{"formula": "TiN", "sg": "Fm-3m", "case": "free-standing 1.06 nm thick (100) film, 5 atomic layers, with 5.6 F atoms/nm² adsorbed in an ordered layer on the top face", "xc": "r2SCAN", "density of states at the Fermi energy per conductor atom [states/(eV atom)]": 0.453}
{"formula": "Al3Sc", "sg": "Pm-3m", "case": "randomly placed Sb atoms on Al sites, 12.0 per 100 lattice sites, or 16% of the Al sites", "xc": "r2SCAN on PBEsol geometries", "g(E_F), electronic density of states per atom at the Fermi level [states/(eV atom)]": 0.40}
{"formula": "Ta (tantalum)", "sg": "Im-3m", "case": "Cu randomly substituted for Ta, 12.0 defects per 100 lattice sites", "xc": "PBEsol", "g(E_F), electronic density of states per atom at the Fermi level [states/(eV atom)]": 1.0}
{"formula": "Ir (iridium)", "sg": "Fm-3m", "case": "Re randomly substituted for Ir, 12.0 defects per 100 lattice sites", "xc": "LDA on PBEsol geometries", "g(E_F), electronic density of states per atom at the Fermi level [states/(eV atom)]": 0.84}
{"formula": "Ni2Al3", "sg": "P-3m1", "case": "randomly placed interstitial O atoms, 3.0 per 100 lattice sites, begun near sites of Ni, with those atoms pushed between the sites instead", "xc": "PBEsol", "remark": "not fully relaxed", "g(E_F), electronic density of states per atom at the Fermi level [states/(eV atom)]": 0.31}
{"formula": "Co (cobalt)", "sg": "P6₃/mmc", "case": "suspended (0001)-oriented film, 0.79 nm in thickness,, 4 layers of atoms, upper face decorated with ordered chlorine adatoms at an areal density of 9.6 nm⁻²", "xc": "r2SCAN on rescaled PBEsol geometries", "remark": "a lower magnetic state may have been missed", "density of states at the Fermi energy per conductor atom [states/(eV atom)]": 0.496}
{"formula": "NiAl", "sg": "Pm-3m", "case": "free-standing 5.06 nm thick (110) film, 25 atomic layers", "xc": "r2SCAN", "g(E_F), electronic density of states per atom at the Fermi level [states/(eV atom)]": 0.402}
{"formula": "Al₃Hf", "sg": "I4/mmm", "case": "suspended (112)-oriented film, 0.47 nm in thickness,, D0_22 structure, 2 atomic layers thick", "xc": "PBEsol on rescaled r2SCAN geometries", "g(E_F), electronic density of states per atom at the Fermi level [states/(eV atom)]": 0.284}